Simulation summary

Sr2Pt6GeP (#59) was studied in r²SCAN, where its real dielectric function ε1(633 nm) equals 0.77 and its ε2 at 633 nm equals 15.

Within r²SCAN, Ba3Au4In4 (Immm) is found to have a real dielectric function ε1(633 nm) of -0.98 and an ε2 at 633 nm of 16.

Within r²SCAN, PdZnAl (#107) is found to have a real dielectric function ε1(633 nm) of -6.3 and an ε2 at 633 nm of 16.

Within r²SCAN, La2NiIr3Al4 (P-4m2) is found to have a real dielectric function ε1(633 nm) of 0.97 and an ε2 at 633 nm of 18.

Within r²SCAN, Sc4Pd5Al (#123) is found to have a real dielectric function ε1(633 nm) of -5.0 and an ε2 at 633 nm of 7.3.

Within r²SCAN, Ti2Rh (#139) is found to have a real dielectric function ε1(633 nm) of 6.5 and an ε2 at 633 nm of 36.

SrZnGe (P63/mmc) was studied in r²SCAN, where its real dielectric function ε1(633 nm) equals 9.1 and its ε2 at 633 nm equals 27.

Sc3PSe2 (#12) was studied in r²SCAN, where its real dielectric function ε1(633 nm) equals 1.6 and its ε2 at 633 nm equals 3.5.

CsCl-type ScIr was studied in r²SCAN, where its real dielectric function ε1(633 nm) equals -10 and its ε2 at 633 nm equals 12.

Within r²SCAN, Gd3InN (#221) is found to have a real dielectric function ε1(633 nm) of 11 and an ε2 at 633 nm of 21.

Within r²SCAN, LaPt4GaAl2 (R-3m) is found to have a real dielectric function ε1(633 nm) of -10 and an ε2 at 633 nm of 22.

Within r²SCAN, Nb13Au3 (Pmmm) is found to have a real dielectric function ε1(633 nm) of -8.9 and an ε2 at 633 nm of 32.

Within r²SCAN, SrAu4Bi (#216) is found to have a real dielectric function ε1(633 nm) of 2.6 and an ε2 at 633 nm of 20.

Within r²SCAN, NbPd15Sn4 (#123) is found to have a real dielectric function ε1(633 nm) of -6.8 and an ε2 at 633 nm of 35.

Within r2SCAN+rVV10, CaLa3As4 (#221) is found to have a real dielectric function ε1(633 nm) of 4.7 and an ε2 at 633 nm of 5.4.

Mg3IrAl3Ge2 (P-62m) was studied in r²SCAN, where its real dielectric function ε1(633 nm) equals 9.3 and its ε2 at 633 nm equals 17.